Calculated properties

[transition-state theory on HSE06-D3(BJ)//r²SCAN+rVV10] a-HfO2 slab with 6.7 surface OH per nm², reaction HfCl4 → HfCl3* + Cl* at a full inhibitor layer of butyl(dimethylamino)dimethylsilane (bound by SiMe2(nBu)(NMe2) + H* → SiC6H15* + C2H7N; 2.5 per nm²), supercell area 1.19 nm², p_gas = 10 Pa (remark: not checked against measurements; from a constrained structure, not a true saddle; in the adsorbed product the ligand only bridges to the surface; one patch of a glass that a learned potential made; other bonds change too; the top may be a constrained point on the way into the layer; the top of the way in, as none of the reaction's own was located; with estimated vibrations): log10 of the back-reaction rate constant in s⁻¹ at 250 °C = -9.8
[transition-state theory on rev-vdW-DF2//r²SCAN+rVV10] bare TiN(100) slab, reaction [C5HF6O2]* + Mo(CO)6 → [C5HF6O2]Mo(CO)5* + CO at a full inhibitor layer of hexafluoroacetylacetone (enol) (bound by Hhfac → C5HO2F6* + ½ H2; 2.8 per nm²), less one molecule per cell,, supercell area 1.78 nm², p_gas = 10 Pa (remark: not checked against measurements; from a constrained structure, not a true saddle; its electronic state is in doubt; with estimated vibrations): lg(k/s⁻¹) for the reaction starting from the adsorbed state, 250 °C = -15.8
[transition-state theory on HSE06-D3(BJ)//r²SCAN+rVV10] a-SiO2 slab with 4.1 surface OH per nm², reaction O-[C3H9Si]* + LaCp3 → O-La(C5H5)2* + [C3H9Si]C5H5 (LaCp3 = tris(cyclopentadienyl)lanthanum) at a full inhibitor layer of (dimethylamino)trimethylsilane (bound by SiMe3(NMe2) + H* → SiC3H9* + C2H7N; 2.8 per nm²), less one molecule per cell,, supercell area 1.45 nm², p_gas = 10 Pa (remark: not checked against measurements; one patch of a glass that a learned potential made; the slab has a lower form; with estimated vibrations): lg(k/s⁻¹) for the reaction starting from the adsorbed state, 250 °C = -19.7